Calculated properties

When La-doped wurtzite Al0.67Sc0.33N with La on 16.7% of cation sites ((0001) layer biaxially strained by -1%, one Al24Sc16La8N48 quasirandom cell, no configurational averaging) is calculated with r2SCAN+rVV10, the average Bader charge of Al is 2.48 e, the average Bader charge of Sc is 1.87 e, the average Bader charge of La is 1.80 e and the average Bader charge of N is -2.16 e. We ran r2SCAN+rVV10 on layered hexagonal (held flat) AlN with B on 12.5% of the cation sites (stress-free, one quasi-random Al42B6N48 cell) and found that its average Bader charge of Al is 2.52 e, its average Bader charge of B is 2.26 e and its average Bader charge of N is -2.49 e. We ran r2SCAN+rVV10 on AlN in the flat-layer P6_3/mmc-type hexagonal structure (planarity imposed), 16.7% of cation sites occupied by Gd (εxx = εyy = -1% referred to the wurtzite phase's (0001) plane, one SQS realization, Al40Gd8N48) and found that its average Bader charge of Al is 2.50 e, its average Bader charge of Gd is 1.86 e and its average Bader charge of N is -2.40 e. We ran r2SCAN+rVV10 on polar o-Hf0.5Zr0.5O2 with 6.25% of the cations replaced by Al and 1.56% of the O sites left vacant as compensation ((111) layer biaxially strained by +2%, one Hf15Zr15Al2O63 quasirandom cell, no configurational averaging) and found that its average Bader charge of Al is 2.59 e, its average Bader charge of Hf is 2.73 e, its average Bader charge of Zr is 2.69 e and its average Bader charge of O is -1.37 e. When hexagonal Al0.67Sc0.33N (layered, basal planes fixed flat) with site occupancies of 8.33% Ca (cation) and 8.33% O (anion) (0 GPa, Al28Sc16Ca4N44O4 quasirandom supercell, single configuration) is calculated with r2SCAN+rVV10, the average Bader charge of Al is 2.50 e, the average Bader charge of Sc is 1.89 e, the average Bader charge of Ca is 1.43 e, the average Bader charge of N is -2.27 e and the average Bader charge of O is -1.56 e. We ran r2SCAN+rVV10 on aluminum-doped tetragonal Hf0.5Zr0.5O2 (space group P42/nmc) with Al on 12.5% of its cation sites and compensating vacancies on 3.12% of its O sites (lattice-matched to the polar phase's (001) plane under -2% biaxial strain, own minimum-energy orientation, cation disorder from a single Hf14Zr14Al4O62 SQS) (remark: the tetragonal cell is distorted, and is tetragonal only on average) and found that its average Bader charge of Al is 2.58 e, its average Bader charge of Hf is 2.72 e, its average Bader charge of Zr is 2.69 e and its average Bader charge of O is -1.39 e. When wurtzite AlN with Mg on 8.33% of the cation sites and Zr on 8.33% of the cation sites ((0001) film at -3% biaxial strain, one quasi-random Al40Mg4Zr4N48 cell) is calculated with r2SCAN+rVV10, the average Bader charge of Al is 2.50 e, the average Bader charge of Mg is 1.69 e, the average Bader charge of Zr is 2.27 e and the average Bader charge of N is -2.41 e. We ran r2SCAN+rVV10 on AlN in the flat-layer P6_3/mmc-type hexagonal structure (planarity imposed), 16.7% of cation sites occupied by Y (εxx = εyy = +1% referred to the wurtzite phase's (0001) plane, one SQS realization, Al40Y8N48) and found that its average Bader charge of Al is 2.51 e, its average Bader charge of Y is 1.95 e and its average Bader charge of N is -2.42 e.